DFT results

Crystal, Symmetry, Method, Remark, Result
CaBi2O6, P-31m, HLE17, doubtful, harmonic average of the effective mass of holes over crystal directions 4.357 m0
monoclinic SnPbSi₂O₈, "C2/m, no. 12", r²SCAN, -, harmonic average of the effective mass of holes over crystal directions 1.460 m0
trigonal Be₃HgS₃Se, "P3m1, no. 156", r²SCAN, -, harmonic average of the effective mass of holes over crystal directions 0.673 m0
monoclinic Rb₂LaBiSe₄, "P2/m, no. 10", vdW-DF3-opt1, -, harmonic average of the effective mass of holes over crystal directions 0.616 m0
trigonal CsKAg₂Te₂, "P-3m1, no. 164", GGA-PBEsol, -, harmonic average of the effective mass of holes over crystal directions 0.123 m0; Voigt–Reuss–Hill shear modulus 15.57 GPa; Hill-averaged Young's modulus 39.16 GPa; elastic tensor component C11 72.67 GPa; elastic tensor component C12 32.55 GPa
orthorhombic Al₆P₃As₂Sb, "Pmm2, no. 25", r²SCAN, doubtful, harmonic average of the effective mass of holes over crystal directions 0.388 m0
monoclinic RbKNa₂MgZn₃P₄, "Cm, no. 8", TASK, doubtful, harmonic average of the effective mass of holes over crystal directions 0.605 m0
tetragonal LiCuSc₂S₄, "I-42m, no. 121", MVS, doubtful, harmonic average of the effective mass of holes over crystal directions 3.416 m0
monoclinic ZnCdInPN₄, "Pc, no. 7", WC, -, harmonic average of the effective mass of holes over crystal directions 0.965 m0
tetragonal LuInGa₂N₄, "I-4, no. 82", GGA-PBEsol, -, harmonic average of the effective mass of holes over crystal directions 1.522 m0; Voigt–Reuss–Hill shear modulus 57.80 GPa; Hill-averaged Young's modulus 154.3 GPa; elastic tensor component C11 211.1 GPa; elastic tensor component C12 129.6 GPa
Mg2Zr3O8, C2/m, r²SCAN, doubtful, harmonic average of the effective mass of holes over crystal directions 1.834 m0
cubic Mg₄SnSiO₈, "F-43m, no. 216", rMS-RPBEl, doubtful, harmonic average of the effective mass of holes over crystal directions 3.558 m0